DFT results

Q: What does r2SCAN on HSE06 geometries give for technetium on the gallium site in GaN (charge +2, spin 1, about C3v symmetry, nucleus: Ga with 4 N at 1.92 to 2.04 Å, 3.21 Å from the atom with the most spin, mean of 3 alike)?
A: The nuclear quadrupole coupling constant (NQCC) of gallium-69 is 30.7 MHz and the atomic spin population (Voronoi partitioning) is 0.013 electrons.